Computed values

[DFT-r2SCAN] CoPtNi2 [I-4m2], (100) surface, 5.4 Å film: spin polarisation near the Fermi level = -71.78 %, maximum site-projected spin moment = 2.216 μB
[r2SCAN+D3(BJ)] Be2La2O5 [#15], substitutional P on the O site (site 3 of 4), 1/20 substitution: total spin magnetic moment of the cell = 1 μB, maximum site-projected spin moment = 0.341 μB
[DFT-r2SCAN] BaPdP, thin (11-20)-oriented layer, ~8 Å thick, indexed on the ordered crystal's axes: work function φ = 3.1 eV
[revTPSS] BaAg2GeSe3S [#8] (remark: doubtful: it includes the strain energy of another functional's geometry): ΔEf = -0.7 eV per atom
[DFT-HSE06] (010)-oriented MnP-type IrSi surface [#62], slab thickness = 6.5 Å: electronic DOS in a window of about ±0.2 eV centered on the Fermi energy = 0.314 states/eV per atom
[DFT-PBEsol] Ti3VMn4 [#123]: electronic DOS in a window of about ±0.4 eV centered on the Fermi energy = 0.989 states/eV per atom
[DFT-HSE06] Sc3Ir2NiSn3 [P-62m]: bulk modulus K = 140 GPa
[DFT-PBEsol] ScHf2ZrN4 [#10], neutral Hf vacancy (site 1 of 2), 32-site supercell, all Δμ = 0 relative to the elemental phases: E_f = 3.6 eV
[BEEF-vdW] (100)-oriented TaRh2 surface [#65], slab thickness = 7.8 Å: electronic DOS in a window of about ±0.2 eV centered on the Fermi energy = 0.862 states/eV per atom
[DFT-PBEsol] BaNiO3 [#186]: calculated maximum gap around the Fermi energy = 1.065 eV, calculated gap between the highest occupied and lowest unoccupied levels = 1.065 eV
[DFT-HSE06] Co7Pd2Ni [#156]: electronic DOS in a window of about ±0.4 eV centered on the Fermi energy = 0.345 states/eV per atom, spin polarisation near the Fermi level = -36.37 %, maximum site-projected spin moment = 2.205 μB
[DFT-PBEsol] NbRh2Al [#123]: electronic DOS in a window of about ±0.4 eV centered on the Fermi energy = 0.530 states/eV per atom
[r2SCAN0] stannite-type Cu2CdSiTe4, substitutional Ge on the Cd site, 1/4 substitution (remark: doubtful: the k-mesh, or the interpolation on it, may be too coarse): calculated maximum gap around the Fermi energy = 0.901 eV, calculated gap between the highest occupied and lowest unoccupied levels = 0.901 eV
[DFT-r2SCAN] CdHg3S2Se2 [#38]: calculated electronic band gap = 0.0 eV
[DFT-r2SCAN] ScV2AlO6 [#146], neutral Sc antisite on the Al site, supercell size: 40 atoms: mean radial displacement of the defect's first coordination shell (positive outward) = 0.130 Å, maximum displacement of a host atom from its unrelaxed position = 0.201 Å
[DFT-HSE06] ordered WS0.5Se1.5 [#44], neutral interstitial Li, supercell size: 24 atoms: calculated gap between the highest occupied and lowest unoccupied levels = 0.000 eV
[OFR2] Cu2In2SiGeSe8 [#5] (remark: doubtful: it includes the strain energy of another functional's geometry): ΔEf = -0.4 eV per atom
[DFT-r2SCAN] Sr2MnNi3Ge4 [#21], substitutional Ag on the Ni site (5-fold site), 1/9 substitution: cell parameter a = 5.983 Å, length of lattice vector b = 6.002 Å, c-axis lattice parameter = 10.20 Å, mean distance between the dopant and its 5 nearest neighbours = 2.676 Å, relative change in volume per atom = 2.358 %
[PET-OMAD-S (machine-learned potential)] Pb2SnS3 [#71]: atomic volume = 25 Å³ per atom
[HSE12] CaZnSi [#194], neutral Ca vacancy, supercell size: 54 atoms (remark: doubtful): electronic DOS in a window of about ±0.4 eV centered on the Fermi energy = 0.143 states/eV per atom
[DFT-HSE06] MnFe6Ga [#187], substitutional Au on the Fe site (site 2 of 2), 1/18 substitution (remark: doubtful: it includes the strain energy of another functional's geometry): ΔE_sub = -1.7 eV
[DFT-r2SCAN] (100)-oriented CdO surface [#140], slab thickness = 7.6 Å: surface energy = 0.6 J/m2 [lab value: CdO (Fm-3m): mean surface energy = 0.5 J/m² (rough surface enthalpy from heat of dissolution of powder, heat of solution calorimetry)]
[DFT-HSE06] TiCoAl [#107]: electronic DOS in a window of about ±0.4 eV centered on the Fermi energy = 0.608 states/eV per atom
[DFT-PBEsol] ZnAu2F8 [#14], substitutional Cd on the Zn site, 1/4 substitution: calculated maximum gap around the Fermi energy = 1.888 eV, calculated gap between the highest occupied and lowest unoccupied levels = 1.888 eV